{"compound": "SiGe5N8", "space_group": "Pm, monoclinic", "system": "neutral antisite Si on the Ge sublattice (site 4 of 5), 28-atom cell, from the pure elements", "method": "PET-MAD-S 1.6+D3(BJ) (machine-learned potential)", "formation enthalpy [eV]": -2.48}
{"compound": "SiGe", "space_group": "C2/c", "system": "neutral Ge vacancy, 64-atom cell, Si-rich", "method": "DFT-LDA", "remark": "doubtful: it includes the strain energy of another functional's geometry", "formation enthalpy [eV]": 3.31}
{"compound": "iridium platinum silicide IrPtSi2", "space_group": "P21/m, monoclinic", "system": "neutral Ir vacancy, 32-atom cell, from the pure elements", "method": "DFT (PBE)", "formation enthalpy [eV]": 2.29}
{"compound": "hafnium tantalum silicide HfTaSi2", "space_group": "P4/mmm, tetragonal", "system": "neutral Hf vacancy, 32-atom cell, from the pure elements", "method": "DFT (PBEsol)", "formation enthalpy [eV]": 2.77}
{"compound": "zirconium vanadium nitride ZrVN2", "space_group": "P-3m1, trigonal", "system": "neutral Zr vacancy, under -4.5% of biaxial strain in the (0001) plane (on the ordered crystal's own axes), 36-atom cell, from the pure elements", "method": "DFT-LDA", "remark": "doubtful: it includes the strain energy of another functional's geometry", "formation enthalpy [eV]": 2.59}
{"compound": "diplatinum silicide (Pt2Si)", "space_group": "I4/mmm, tetragonal", "system": "neutral antisite Pt on the Si sublattice, 24-atom cell, Si-rich", "method": "DFT (PBEsol)", "formation enthalpy [eV]": 4.97}
{"compound": "titanium tin sulfide TiSnS4", "space_group": "P-3m1, trigonal", "system": "neutral Sn vacancy, 24-atom cell, from the pure elements", "method": "DFT (PBEsol)", "remark": "doubtful: it includes the strain energy of another functional's geometry", "formation enthalpy [eV]": 3.13}
{"compound": "In2Ga2S3Se", "space_group": "P3m1, trigonal", "system": "neutral Ga vacancy (site 2 of 2), 32-atom cell, from the pure elements", "method": "PBE+D3(BJ)", "formation enthalpy [eV]": 2.58}
{"compound": "Fe6GaBi intermetallic", "space_group": "P-6m2, hexagonal", "system": "neutral Fe vacancy (site 1 of 2), 24-atom cell, from the pure elements", "method": "PET-OMat-S (machine-learned potential)", "formation enthalpy [eV]": 0.60}
{"compound": "Zn2SeTe", "space_group": "P3m1, trigonal", "system": "neutral Te vacancy, 36-atom cell, from the pure elements", "method": "DFT (PBE)", "remark": "doubtful: it includes the strain energy of another functional's geometry", "formation enthalpy [eV]": 2.09}
{"compound": "In2PAs", "space_group": "P1, triclinic", "system": "neutral antisite In on the As sublattice (site 3 of 3), 24-atom cell, from the pure elements", "method": "PET-MAD-S 1.6 (machine-learned potential)", "formation enthalpy [eV]": 2.42}
{"compound": "cadmium platinum fluoride CdPtF6", "space_group": "R-3, rhombohedral", "system": "neutral Pt self-interstitial, 32-atom cell, from the pure elements", "method": "DFT-LDA", "remark": "doubtful: it includes the strain energy of another functional's geometry", "formation enthalpy [eV]": 2.60}
{"compound": "silica (SiO2)", "space_group": "C2, monoclinic", "system": "neutral Si vacancy (site 2 of 3), 24-atom cell, O-rich", "method": "PBE+D3", "remark": "doubtful: it includes the strain energy of another functional's geometry", "formation enthalpy [eV]": 7.65}
{"compound": "lanthanum aluminum silicide LaAlSi", "space_group": "I41md, tetragonal", "system": "neutral antisite Si on the Al sublattice, 30-atom cell, from the pure elements", "method": "TPSS", "remark": "doubtful: it includes the strain energy of another functional's geometry", "formation enthalpy [eV]": 0.21}
{"compound": "mercury zinc sulfide HgZnS2", "space_group": "R3m, rhombohedral", "system": "neutral S vacancy (next to 4 Zn), 32-atom cell, from the pure elements", "method": "MACE-MPA-0 (machine-learned potential)", "formation enthalpy [eV]": 3.45}
{"compound": "tin silicide SnSi3", "space_group": "R3, rhombohedral", "system": "neutral Sn vacancy (site 3 of 3), 24-atom cell, Si-rich", "method": "WC", "remark": "doubtful: it includes the strain energy of another functional's geometry", "formation enthalpy [eV]": 3.15}
{"compound": "L10 TiGa", "system": "neutral antisite Ti on the Ga sublattice, 32-atom cell, Ga-rich", "method": "SevenNet-0 (machine-learned potential)", "formation enthalpy [eV]": 2.06}
{"compound": "Zn2SSe", "space_group": "P-4m2", "system": "neutral Zn interstitial, 32-atom cell, from the pure elements", "method": "DFT (PBE)", "formation enthalpy [eV]": 3.09}
{"compound": "TiNbGe4", "space_group": "Amm2", "system": "neutral C interstitial, 30-atom cell, from the pure elements", "method": "PET-OMat-S (machine-learned potential)", "formation enthalpy [eV]": 2.73}
{"compound": "In5P3Sb2", "space_group": "Cm, monoclinic", "system": "neutral P vacancy (site 3 of 3), 30-atom cell, from the pure elements", "method": "r2SCAN+rVV10+SOC", "remark": "doubtful: it includes the strain energy of another functional's geometry", "formation enthalpy [eV]": 2.84}
{"compound": "gallium telluride (GaTe)", "system": "neutral antisite Ga on the Te sublattice in a sheet, 36-atom cell, Te-rich", "method": "PET-OMat-S (machine-learned potential)", "formation enthalpy [eV]": 2.66}
{"compound": "lanthanum yttrium tantalum oxide LaYTa2O8", "space_group": "P2, monoclinic", "system": "neutral Y self-interstitial, 24-atom cell, from the pure elements", "method": "DFT (PBE)", "remark": "doubtful", "formation enthalpy [eV]": 3.15}
{"compound": "Cd6S3SeTe2", "space_group": "P3m1, trigonal", "system": "neutral Cd vacancy (site 5 of 6), 36-atom cell, from the pure elements", "method": "PET-OMat-S (machine-learned potential)", "formation enthalpy [eV]": 2.77}
{"compound": "L10 NiCu", "space_group": "P4/mmm, tetragonal", "system": "neutral antisite Ni on the Cu sublattice, 32-atom cell, Ni-rich", "method": "r2SCAN meta-GGA", "remark": "doubtful: it includes the strain energy of another functional's geometry", "formation enthalpy [eV]": -0.12}
{"compound": "Fe6Co5Ni intermetallic", "space_group": "Pmmm, orthorhombic", "system": "neutral Co vacancy (site 1 of 3), 24-atom cell, from the pure elements", "method": "DFT (PBE)", "formation enthalpy [eV]": 1.51}
{"compound": "scandium indium nitride Sc4In3N7", "space_group": "C2/m, monoclinic", "system": "neutral N vacancy (site 1 of 4), 42-atom cell, from the pure elements", "method": "PET-OMat-S (machine-learned potential)", "formation enthalpy [eV]": 3.48}
{"compound": "In2GaB3N3P3", "space_group": "P31m, trigonal", "system": "neutral B self-interstitial, 36-atom cell, from the pure elements", "method": "r2SCAN meta-GGA", "remark": "doubtful: it includes the strain energy of another functional's geometry", "formation enthalpy [eV]": 3.13}
{"compound": "yttrium oxyselenide (Y2O2Se)", "space_group": "P-3m1, trigonal", "system": "neutral Y vacancy, 30-atom cell, from the pure elements", "method": "AM05", "remark": "doubtful: it includes the strain energy of another functional's geometry", "formation enthalpy [eV]": 10.06}
{"compound": "Ti8Si5Ge3", "space_group": "P2/m, monoclinic", "system": "neutral Ge vacancy (site 1 of 2), 32-atom cell, from the pure elements", "method": "DFT (PBE)", "remark": "doubtful: it includes the strain energy of another functional's geometry", "formation enthalpy [eV]": 1.69}
{"compound": "ruthenium diboride (RuB2)", "space_group": "Pmmn, orthorhombic", "system": "neutral Ru vacancy, 24-atom cell, B-rich", "method": "rev-vdW-DF2", "remark": "doubtful: it includes the strain energy of another functional's geometry", "formation enthalpy [eV]": 3.13}
{"compound": "SnGe3Si2N8", "space_group": "C2, monoclinic", "system": "neutral antisite Ge on the Si sublattice, 28-atom cell, from the pure elements", "method": "DFT (PBE)", "remark": "doubtful: it includes the strain energy of another functional's geometry", "formation enthalpy [eV]": 2.81}
{"compound": "Hf6FeGa2 intermetallic", "space_group": "P-62m, hexagonal", "system": "neutral antisite Ga on the Hf sublattice (13-fold site), 27-atom cell, from the pure elements", "method": "r2SCAN meta-GGA", "remark": "doubtful: it includes the strain energy of another functional's geometry", "formation enthalpy [eV]": 0.61}